First-principles data

We ran r2SCAN on Ge1 Ni9 Pt2 (space group P4/mmm, tetragonal) and found that its cell length a is 3.609 Å, its c is 10.70 Å, its ρ is 11.81 g cm⁻³ and its nearest-neighbor distance averaged over all atoms is 2.516 Å.
When In4 O8 Si1 (space group C2/m, monoclinic) (4 GPa) is calculated with r2SCAN, the cell length a is 12.79 Å, the b lattice parameter is 3.143 Å, the c is 9.985 Å, the ρ is 6.361 g cm⁻³, the nearest-neighbor distance averaged over all atoms is 1.954 Å and the min. Si–1NN distance is 1.696 Å.
When Co2 Fe1 Ge1 (space group P4/mmm, tetragonal) is calculated with PBEsol, the cell length a is 3.930 Å, the c is 2.929 Å, the ρ is 9.044 g cm⁻³, the nearest-neighbor distance averaged over all atoms is 2.451 Å, the min. Ge–1NN distance is 2.451 Å and the largest Ge–ligand distance in the first coordination shell is 2.451 Å.
When Al1 As4 Ga1 In2 (space group R3m, rhombohedral) is calculated with r2SCAN, the cell length a is 4.162 Å, the c is 40.95 Å, the ρ is 5.076 g cm⁻³ and the nearest-neighbor distance averaged over all atoms is 2.516 Å.
When CrCo3 (space group Pm-3m) is calculated with PBEsol, the cell length a is 3.430 Å, the ρ is 9.411 g cm⁻³ and the nearest-neighbor distance averaged over all atoms is 2.426 Å.
When Ag2 Mn1 Sb2 Se6 (space group C2/m, monoclinic) is calculated with r2SCAN, the cell length a is 6.850 Å, the b lattice parameter is 11.72 Å, the c is 7.001 Å, the ρ is 6.241 g cm⁻³ and the nearest-neighbor distance averaged over all atoms is 2.703 Å.
We ran r2SCAN on Al1 Au7 (space group Fm-3m, cubic) and found that its cell length a is 8.200 Å, its ρ is 16.93 g cm⁻³ and its nearest-neighbor distance averaged over all atoms is 2.899 Å.
When Pb2Ge3C (space group Cm) (at 2 GPa) is calculated with r2SCAN, the cell length a is 13.30 Å, the b lattice parameter is 4.008 Å, the c is 5.783 Å, the ρ is 7.655 g cm⁻³, the nearest-neighbor distance averaged over all atoms is 2.250 Å and the min. Pb–1NN distance is 2.299 Å.
We ran r2SCAN on LiVPO5 (space group Pnma) and found that its cell length a is 7.332 Å, its b lattice parameter is 6.298 Å, its c is 7.206 Å, its ρ is 3.370 g cm⁻³, its nearest-neighbor distance averaged over all atoms is 1.626 Å and its closest interatomic contact involving vanadium is 1.661 Å.
When Mo1 Nb2 O6 (space group P-31m, trigonal) (ordered, space group P-31m, 67% unlike pairs) is calculated with r2SCAN, the cell length a is 5.106 Å, the c is 4.501 Å, the ρ is 6.172 g cm⁻³ and the nearest-neighbor distance averaged over all atoms is 2.018 Å.
When Sc2PdAuGa4 (space group Amm2) is calculated with r2SCAN, the cell length a is 6.469 Å, the b lattice parameter is 4.289 Å, the c is 9.890 Å, the ρ is 8.135 g cm⁻³ and the nearest-neighbor distance averaged over all atoms is 2.622 Å.
We ran r2SCAN on Ge4 Ni4 Ti3 (space group Immm, orthorhombic) (3 GPa) and found that its cell length a is 3.756 Å, its b lattice parameter is 6.394 Å, its c is 12.34 Å, its ρ is 7.497 g cm⁻³, its nearest-neighbor distance averaged over all atoms is 2.408 Å and its min. Ni–1NN distance is 2.290 Å.
We ran PBEsol on hexagonal Mn5Ge3 (biaxial ε∥ = -2.4%, (0001) plane) and found that its cell length a is 6.854 Å, its c is 4.928 Å, its ρ is 8.158 g cm⁻³, its nearest-neighbor distance averaged over all atoms is 2.387 Å, its min. Mn–1NN distance is 2.370 Å and its largest Mn–ligand distance in the first coordination shell is 2.967 Å. As measured, unstrained Mn5Ge3 (hexagonal, P63/mcm) has a = 7.184, c = 5.05 Å.
When Li2 O6 Si1 Te1 (space group R3, rhombohedral) is calculated with HSE06, the cell length a is 4.883 Å, the c is 14.37 Å, the ρ is 4.461 g cm⁻³ and the nearest-neighbor distance averaged over all atoms is 1.848 Å.
When ordered GaAs0.5Sb0.5 (space group R3m, rhombohedral) is calculated with PBEsol, the cell length a is 4.169 Å, the c is 40.83 Å, the ρ is 5.450 g cm⁻³, the nearest-neighbor distance averaged over all atoms is 2.515 Å, the min. Ga–1NN distance is 2.448 Å and the largest Ga–ligand distance in the first coordination shell is 2.650 Å.
When Se3 Ti1 (space group Cmcm, orthorhombic) (1 GPa) is calculated with r2SCAN+D3(BJ), the cell length a is 5.269 Å, the b lattice parameter is 18.29 Å, the c is 3.534 Å, the ρ is 5.556 g cm⁻³, the nearest-neighbor distance averaged over all atoms is 2.452 Å and the mean distance between the titanium site and the 8 closest atoms is 2.656 Å.
When Hg1 N2 (space group C2/m, monoclinic) (2 GPa) is calculated with PBEsol (remark: doubtful: the cells may differ in a second way, such as a distortion that only some of them made, so their differences needn't come from the stated change), the cell length a is 3.342 Å, the b lattice parameter is 4.980 Å and the c is 6.645 Å.
When TiIrSi (space group Pnma) (+0.5% uniaxial strain along [001]) is calculated with r2SCAN, the cell length a is 6.256 Å, the b lattice parameter is 3.847 Å, the c is 7.244 Å, the ρ is 10.22 g cm⁻³, the nearest-neighbor distance averaged over all atoms is 2.489 Å and the min. Ti–1NN distance is 2.695 Å.
We ran PBEsol on Hf2FeSi2 (space group C2/m) and found that its cell length a is 9.672 Å, its b lattice parameter is 3.859 Å, its c is 9.291 Å, its ρ is 10.22 g cm⁻³, its nearest-neighbor distance averaged over all atoms is 2.426 Å and its angle β between the conventional lattice vectors a and c is 118.5 deg.
We ran HSE06+D3 on C8H18As2O4 (space group C2/m, monoclinic) (4 GPa) and found that its cell length a is 12.29 Å, its b lattice parameter is 6.426 Å, its c is 7.465 Å, its ρ is 1.976 g cm⁻³, its nearest-neighbor distance averaged over all atoms is 1.143 Å and its min. As–1NN distance is 1.501 Å.
We ran PBEsol on In1 Mn2 Ta1 (space group P4/mmm, tetragonal) (spin-unpolarized) and found that its cell length a is 3.096 Å, its c is 6.053 Å, its ρ is 11.61 g cm⁻³ and its nearest-neighbor distance averaged over all atoms is 2.625 Å.
We ran PBEsol on Co5 Ga1 (space group Cmmm, orthorhombic) (spin-polarized, FM) and found that its cell length a is 3.518 Å, its b lattice parameter is 10.50 Å, its c is 3.496 Å, its ρ is 9.372 g cm⁻³ and its nearest-neighbor distance averaged over all atoms is 2.422 Å.
When N (space group C2/m, monoclinic) (1 GPa) is calculated with HSE06+D3 (remark: doubtful: the cell may not be fully relaxed), the cell length a is 5.626 Å.
When Mo2 Nb1 W4 (space group Cm, monoclinic) (biaxial ε∥ = +3%, (001) plane) is calculated with r2SCAN, the cell length a is 18.86 Å, the b lattice parameter is 4.634 Å, the c is 2.691 Å, the ρ is 14.49 g cm⁻³, the nearest-neighbor distance averaged over all atoms is 2.691 Å and the min. W–1NN distance is 2.691 Å.